DFT results

r²SCAN predicts that an arsenic dopant on a nitrogen site (next to 1 Hf and 5 Ti) in HfN2Ti3 (Amm2, no. 38) (1 in 8) has an energy of substitution of 4.0 eV.